Calculated properties

tellurium-for-selenium substitution paired with a neighbouring selenium vacancy within the same selenium sublayer of free-standing 1L 2H-WSe2
functional: rev-vdW-DF2
remark: not checked against measurements
binding energy (neutral defects, energy cost of separating the pair): 0.04 eV

Mg_B–V_N complex in free-standing monolayer h-BN
functional: rev-vdW-DF2
remark: depends on the cell's size; not checked against measurements
binding energy (neutral defects, energy cost of separating the pair): 5.43 eV